{"formula": "a-InGaZnO4 (cooling rate 270 K/ps)", "case": "O atom (bonded to 1 In and 2 Ga; 3.79 Å from the defect) at interstitial H (charge +1; as a hydroxyl; nearest metals Zn at 2.2 Å, Ga at 2.4 Å, Zn at 2.6 Å, Zn at 2.7 Å and In at 2.7 Å)", "xc": "r2SCAN meta-GGA", "remark": "not checked against measurements; a learned potential made the glass; without the cell's charged background, about 0.2 eV higher per unit of positive charge; with the core hole its sign may differ", "initial-state ΔBE(O 1s) vs. the O mean in the defect-free film [eV]": -0.34, "O 1s binding energy shift without final-state effects, relative to the same atom in the absence of the defect [eV]": 0.04}